crystal	case	functional	nearest nonbonded approach of adsorbate F to surface Rh [Å]	largest-magnitude change in C-F bond length on adsorption (signed) [Å]	largest-magnitude change in C-H bond length on adsorption (signed) [Å]
CH2F2 adsorbed on the bare (111) facet of Rh	coverage 1.01 per nm², intact	r2SCAN+rVV10	2.82	0.006	0.004